1. β-O5V2 (space group P2_1/m), -1.2% uniaxial strain along [100]: PBEsol+DMFT largest lasting moment of a d shell in the paramagnet 0.025 μB, largest instantaneous moment of a d shell 1.463 μB
2. Cl2MnO2Sr2 (space group I4/mmm), -1.6% uniaxial strain along [001]: PBEsol+DMFT largest lasting moment of a d shell in the paramagnet 4.791 μB, largest instantaneous moment of a d shell 4.812 μB
3. intermetallic Pd2AgSn (space group Fm-3m): PBEsol+DMFT largest lasting moment of a d shell in the paramagnet 0.015 μB, largest instantaneous moment of a d shell 0.653 μB, mass enhancement of the quasiparticles 1.015
4. intermetallic PdSn2 (space group Fm-3m): PBEsol+DMFT largest lasting moment of a d shell in the paramagnet 0.009 μB, largest instantaneous moment of a d shell 0.710 μB, mass enhancement of the quasiparticles 1.006